First-principles data

compound & space group & system & functional & result & observed \\
\hline
high-temperature clinoenstatite (magnesium metasilicate) & - & +2% uniaxial deformation along [010], cell otherwise fixed & rigid-ion Morse (force field) & ΔE vs. the undeformed cell 1.581 meV/atom; uniaxial stress (+ tensile, − compressive) 2.283 GPa & - \\
Mn$_3$AlC & Pm$\bar{3}$m & - & WC & magnetic moment per atom 1.16 μB per atom & saturation moment per atom 0.756 μB \\